Simulation summary

| compound | system | theory | remark | harmonic frequency ω [cm^-1] |
|---|---|---|---|---|
| (101) surface of α-cristobalite SiO2 with 4.9 Q³ silanols/nm² | band of the bend of OH bonded to Si (mixed with the Si-O stretch of OH bonded to Si; motion of the slab's own bonds; the lower in wavenumber of 2 such; one mode per cell) at the reacting site after the step O-SiMe3* + [AlMe2(OiPr)]2 → O-Al2Me3(OiPr)2* + SiMe4 (earlier: SiMe3(NMe2) binds at O-H and loses NMe2 as HNMe2), supercell cross-section 1.6 nm² | GGA-PBEsol | such values missed their lab check in r2SCAN+rVV10; the product may have lower forms | 869 |